{"compound": "Tl2IBr3", "space_group": "Ibam", "method": "r²SCAN+SOC", "spin splitting ΔEVB [meV]": 0.00, "coefficient α of the SOC-induced valence-band spin splitting [eV Å]": 0.00, "spin splitting ΔCB [meV]": 0.00, "conduction-band spin-splitting coefficient α [eV Å]": 0.00}
{"compound": "Fr2CaBr4", "space_group": "I4/mmm", "method": "r²SCAN+SOC", "spin splitting ΔEVB [meV]": 0.00, "coefficient α of the SOC-induced valence-band spin splitting [eV Å]": 0.00, "spin splitting ΔCB [meV]": 0.00, "conduction-band spin-splitting coefficient α [eV Å]": 0.00}
{"compound": "KTlSnF6", "space_group": "P-31c", "method": "r²SCAN+SOC", "spin splitting ΔEVB [meV]": 0.00, "coefficient α of the SOC-induced valence-band spin splitting [eV Å]": 0.00, "spin splitting ΔCB [meV]": 0.00, "conduction-band spin-splitting coefficient α [eV Å]": 0.00}
{"compound": "C8H11N4NaO8", "space_group": "P-1", "method": "r²SCAN+SOC", "spin splitting ΔEVB [meV]": 0.00, "coefficient α of the SOC-induced valence-band spin splitting [eV Å]": 0.00, "spin splitting ΔCB [meV]": 0.00, "conduction-band spin-splitting coefficient α [eV Å]": 0.00}
{"compound": "K4Al3Si3O12Cl sodalite", "method": "r²SCAN+SOC", "spin splitting ΔEVB [meV]": 0.00, "spin splitting ΔCB [meV]": 0.00}
{"compound": "La3(BO3)S3", "space_group": "P-1", "method": "r²SCAN+SOC", "spin splitting ΔEVB [meV]": 0.00, "coefficient α of the SOC-induced valence-band spin splitting [eV Å]": 0.00, "spin splitting ΔCB [meV]": 0.00, "conduction-band spin-splitting coefficient α [eV Å]": 0.00}
{"compound": "SrHfSi2O7", "space_group": "P21/c", "method": "r²SCAN+SOC", "spin splitting ΔEVB [meV]": 0.00, "coefficient α of the SOC-induced valence-band spin splitting [eV Å]": 0.00, "spin splitting ΔCB [meV]": 0.00, "conduction-band spin-splitting coefficient α [eV Å]": 0.00}
{"compound": "InAlS3", "space_group": "P61", "method": "r²SCAN+SOC", "spin splitting ΔEVB [meV]": 5, "spin splitting ΔCB [meV]": 0.00}
{"compound": "C11H11AgN2O3S", "space_group": "P-1", "method": "r²SCAN+SOC", "spin splitting ΔEVB [meV]": 0.00, "coefficient α of the SOC-induced valence-band spin splitting [eV Å]": 0.00, "spin splitting ΔCB [meV]": 0.00, "conduction-band spin-splitting coefficient α [eV Å]": 0.00}
{"compound": "KSn4(PO4)3", "space_group": "R3c", "method": "r²SCAN+SOC", "spin splitting ΔEVB [meV]": 0.00, "split-off gap in the conduction band [eV]": 0.054, "spin splitting ΔCB [meV]": 22, "conduction-band spin-splitting coefficient α [eV Å]": 0.22}
{"compound": "Cu2MgO4", "space_group": "Pbcm", "method": "r²SCAN+SOC", "spin splitting ΔEVB [meV]": 0.00, "coefficient α of the SOC-induced valence-band spin splitting [eV Å]": 0.00, "spin splitting ΔCB [meV]": 0.00, "conduction-band spin-splitting coefficient α [eV Å]": 0.00}
{"compound": "ReP3", "space_group": "Pnma", "method": "r²SCAN+SOC", "spin splitting ΔEVB [meV]": 0.00, "coefficient α of the SOC-induced valence-band spin splitting [eV Å]": 0.00, "spin splitting ΔCB [meV]": 0.00, "conduction-band spin-splitting coefficient α [eV Å]": 0.00}